Simulation summary

Calculations on Mg<sub>i</sub> in CdI2-type silicon(IV) sulfide with the study of a defect (r2SCAN+rVV10, against HSE06's band edges) yield a defect formation energy for a midgap Fermi level, minimized over the allowed atomic chemical potentials of 0.15 eV and a formation energy of the interstitial with the Fermi level at midgap, referenced to the pure element of -2.58 eV.